Calculations on CsCoO2 in I-42d, tetragonal with r2SCAN+U fit to orders yield a magnon bandwidth by the fit to orders of 150 meV, a Curie-Weiss temperature by the fit to orders of -1249 K, a magnon speed by the fit to orders of 51.8 km/s and a mean-field Néel temperature by the fit to orders of 1165 K.
Calculations on NiTeO3 in Pnma, orthorhombic with r2SCAN+U fit to orders yield a magnon bandwidth by the fit to orders of 25 meV, a Curie-Weiss temperature by the fit to orders of -91 K, a magnon speed by the fit to orders of 9.3 km/s and a mean-field Néel temperature by the fit to orders of 95 K.
Calculations on Ac2NiMnO6 in Fm-3m with r2SCAN+U fit to orders yield a magnon bandwidth by the fit to orders of 264 meV, a Curie-Weiss temperature by the fit to orders of 461 K and a spin-wave stiffness by the fit to orders of 184 meV Å².
Calculations on Rb2FeF6 in I4/mmm, tetragonal with r2SCAN+U fit to orders yield a magnon bandwidth by the fit to orders of 2 meV, a Curie-Weiss temperature by the fit to orders of 4 K and a spin-wave stiffness by the fit to orders of 3 meV Å².
Calculations on KMnCl3 in Pm-3m with r2SCAN+U fit to orders yield a magnon bandwidth by the fit to orders of 16 meV, a Curie-Weiss temperature by the fit to orders of -193 K, a magnon speed by the fit to orders of 7.0 km/s and a mean-field Néel temperature by the fit to orders of 156 K. In experiments on KMnCl3 (β), the Curie-Weiss temperature is 1.5 K (fit above 24.3 K).
With r2SCAN+U fit to orders, we obtain for Cd2Mn3O8 in C2/m a magnon bandwidth by the fit to orders of 28 meV, a Curie-Weiss temperature by the fit to orders of 94 K and a spin-wave stiffness by the fit to orders of 14 meV Å².
With r2SCAN+U fit to orders, we obtain for KFeF3 in Cmmm, orthorhombic a magnon bandwidth by the fit to orders of 21 meV, a Curie-Weiss temperature by the fit to orders of -174 K, a magnon speed by the fit to orders of 7.7 km/s and a mean-field Néel temperature by the fit to orders of 162 K.
With r2SCAN+U fit to orders, we obtain for V2O3F in Pc a magnon bandwidth by the fit to orders of 190 meV and a spin-wave stiffness by the fit to orders of 123 meV Å².
Calculations on K2NiMnCl6 in P4/mmm, tetragonal with r2SCAN+U+rVV10 fit to orders yield a magnon bandwidth by the fit to orders of 128 meV, a Curie-Weiss temperature by the fit to orders of -290 K and a magnon speed by the fit to orders of 16.2 km/s.
Calculations on KCoO2 in I-42d, tetragonal with r2SCAN+U fit to orders yield a magnon bandwidth by the fit to orders of 146 meV, a Curie-Weiss temperature by the fit to orders of -1366 K, a magnon speed by the fit to orders of 47.5 km/s and a mean-field Néel temperature by the fit to orders of 1131 K.
With r2SCAN fit to orders, we obtain for AgCr2Se3Br in Ima2, orthorhombic a magnon bandwidth by the fit to orders of 107 meV, a Curie-Weiss temperature by the fit to orders of 408 K and a spin-wave stiffness by the fit to orders of 136 meV Å².
With r2SCAN+U fit to orders, we obtain for RbCoF4 in P4/mmm, tetragonal a magnon bandwidth by the fit to orders of 69 meV, a Curie-Weiss temperature by the fit to orders of -561 K, a magnon speed by the fit to orders of 27.8 km/s and a mean-field Néel temperature by the fit to orders of 530 K.